First-principles data

HSEsol gives CuPd2Ni2 (space group #63) a calculated band gap of 0.00 eV.
DD-RSH-CAM predicts that KSbI4 (space group #12) has a calculated band gap of 2.57 eV.
PET-OMat-S+D3(BJ) (machine-learned potential) gives C14H12O8S4 (space group #2) (ε_[100] = +3.6%, uniaxial) an energy relative to the unstrained cell of 0.380 meV/atom and a uniaxial stress, positive in tension of 0.358 GPa.
r2SCAN+D3(BJ) gives C10H4Cl5NO2S (space group #2) (remark: without LO-TO splitting) a highest zone-center phonon of 3204 cm-1.
r²SCAN gives Mn2NiSn (space group P4/mmm) a density of 7.871 g/cm³, a mean distance to the nearest neighbour of 2.747 Å, a lattice constant a of 3.885 Å, a lattice constant c of 4.015 Å and a mean distance from the Mn site to its 12 nearest neighbours of 2.778 Å.
GGA-PBEsol predicts that AgHf2 (space group #65) has a bulk modulus of 120 GPa.
LDA gives anti-CdCl2-type Cs2O (space group R-3m) (+3% biaxial strain in the (0001) plane, other dimensions held) (remark: doubtful) a mean electronic relative permittivity of 4.632 and a long-wavelength refractive index (mean over directions) of 2.152.
r2SCAN+rVV10 predicts that C20H14MnO10 (space group P-1) has a magnetic moment of 0.11 μB/atom.
mBJ gives AlTlAgNaS4 (space group #82) (in the CuAgTlAlS4 lattice) a hole mass (harmonic mean over directions) of 1.775 m_e.
GGA-PBEsol predicts that Ru4OsCrHf6 (space group #71) has a volume of 16.5 Å³/atom.
r²SCAN predicts that Pt5Ni3 (space group I-4m2) has a magnetic moment of 0.58 μB/atom.
r²SCAN gives AgCu2In5 (space group Cm) (-1.6% biaxial strain in the (001) plane) a volume of 20.6 Å³/atom.